DFT results

Task: estimate the r²SCAN result for CaLaRh2In4 in Amm2.
Answer: formation energy -0.71 eV per atom